PBEsol gives the WTaN2(110) surface in Cmc21, no. 36 (12.2 Å film) a workfunction of 4.0 eV. r2SCAN gives AgBaF6 in R-3m, no. 166 a near-Fermi-level density of states (DOS, window half-width ≈ 0.2 eV) of 0.679 states/eV per atom. PBEsol gives Cd2Zn3MgS4Se2 in P1, no. 1 a cell volume per atom of 23 Å^3/atom. LDA gives a Na atom occupying a Li lattice site in CuLi2As in P-3m1, no. 164 (1 in 36) a near-Fermi-level density of states (DOS, window half-width ≈ 0.4 eV) of 0.065 states/eV per atom. B3LYP predicts that VCl3 in P-31m has a calculated E_gap (HOMO-LUMO) of 2.714 eV and a maximum site-projected spin moment of 1.815 μ_B. r²SCAN+rVV10 gives the Ti2ZrHfN4(110) surface in P4mm, no. 99 (8.8 Å film) a surface energy of 1.8 J m-2. PBEsol predicts that Al3Au2RhZrHf2 in Amm2, no. 38 (remark: without LO-TO splitting) has a highest optical phonon frequency at Γ of 361 cm⁻¹. r²SCAN+rVV10 predicts that neutral H at an interstitial site in ZrBaSiO5 in C2/c, no. 15 (32-atom cell) (remark: doubtful: differences from other cells or methods may come from unequal k-meshes, smearings or other settings) has a maximum site-projected spin moment of 0.552 μ_B. r²SCAN+D4 gives Bi substituting for Zn in orthorhombic ZnSiN2 in Pna21 (1 in 8) (remark: doubtful: it includes the strain energy of another functional's geometry) a substitutional energy of 5.8 eV. r2SCAN gives the InScN2(11-20) surface in P3m1, no. 156 (8.9 Å film) an IP of 4.6 eV. PET-OMAD-S (machine-learned potential) gives a neutral In vacancy (next to 2 P and 2 Sb) in In6NPSb4 in Pmm2, no. 25 (24-atom cell, from the pure elements) a formation energy of 2.7 eV. PET-OMat-S (machine-learned potential) predicts that ZnInAsTe in R3m has a K0 of 44 GPa.